We ran DFT-r2SCAN on trigonal V2W7 (space group P-3m1) and found that its shear modulus is 131 GPa, its E is 343 GPa, its ν is 0.30, its density is 16.7 g cm⁻³, its bulk modulus is 293 GPa and its universal anisotropy index (5G_V/GR + KV/KR − 6) is 0.11.